[r2SCAN] niobium disilicide (No. 180), Au hopping between interstitial positions: m_Au at the TS = 0 μ_B, transition-state relaxation volume = 22.5 Å³, d_min(Au-Si) at the TS = 2.55 Å, d_min(Au-Nb) at the TS = 2.74 Å